Calculated properties

Al2InGaTeSe3 [Cm], sheet, 4 layers / HSE06@PBE (remark: doubtful) / electron affinity (EA): 4.3 eV